{"compound": "hydroxylated monoclinic HfO2(001), with 7.6 bridging OH per nm², then modified (added HF: 0.9 per nm²)", "system": "recoil ejection of F from the surface, kick along the outward normal to the F atom, which has 1 F-Hf bond to the surface and lies 0.08 Å below the highest atom, 1.06 nm² cell at 0 K, one trajectory after a recoil of 8.409 eV", "method": "r2SCAN molecular dynamics", "remark": "the fragment may still share charge with the slab where its flight was stopped", "local moment μ_F (within atomic spheres, t = 50.67 fs) [μB]": 0.00}
{"compound": "initially clean Al(100) with 9.4 F atoms added per nm²", "system": "recoil ejection of F from the surface, kick along the outward normal to the F atom, which has 1 F-Al bond to the surface and is outermost, 1.27 nm² cell at 0 K, one trajectory after a recoil of 8.417 eV", "method": "r2SCAN molecular dynamics", "local moment μ_F (within atomic spheres, t = 6.05 fs) [μB]": 0.00, "local moment μ_F (within atomic spheres, t = 13.16 fs) [μB]": 0.00, "local moment μ_F (within atomic spheres, t = 20.34 fs) [μB]": 0.00, "local moment μ_F (within atomic spheres, t = 31.04 fs) [μB]": 0.39, "local moment μ_F (within atomic spheres, t = 44.13 fs) [μB]": 0.46}